Computed values

O vacancy near the SiO2/GaN interface, polar faces of GaN, 2.5 Å inside the a-SiO2 layer, measured from interface 1 with the Ga-face (0001) of GaN by TASK (remark: one site in one model; shallow levels aren't counted; the defect moves or rebonds away from this site) => stable charge state at the VBM of GaN 2 e, favored charge state under n-type-limit conditions, EF = EC of GaN 0.00 e
nitrogen vacancy with an added hydrogen atom near the interface of Si3N4 deposited on the polar faces of GaN, 1.2 Å inside the a-Si3N4 layer, measured from interface 1 with the Ga-face (0001) of GaN by TASK (remark: one site in one model; shallow levels aren't counted; the passivant doesn't stay bonded at the defect) => stable charge state at the VBM of GaN 2 e, favored charge state under n-type-limit conditions, EF = EC of GaN 0.00 e
O vacancy with 2 H atoms added near the interface between Al2O3 and GaN(0001), 0.8 Å inside the a-Al2O3 layer, measured from interface 1 with the Ga-face (0001) of GaN by r2SCAN meta-GGA (remark: one site in one model; shallow levels aren't counted; the passivant doesn't stay bonded at the defect; a nearby site is lower; a lower state of another sort isn't counted) => stable charge state at the VBM of GaN 4 e, favored charge state under n-type-limit conditions, EF = EC of GaN 0.00 e
V_Ga close to the coherent Al0.25Ga0.75N/GaN(0001) heterointerface, Al0.25Ga0.75N strained to GaN, 6.1 Å inside Al0.25Ga0.75N, measured from interface 2 with the N-polar (000-1) face of GaN, bonded to 4 N by HSE06 hybrid DFT (remark: one site in one model; shallow levels aren't counted; the defect moves or rebonds away from this site; includes a wider rearrangement of the stack) => stable charge state at the VBM of GaN 3 e, favored charge state under n-type-limit conditions, EF = EC of GaN -3 e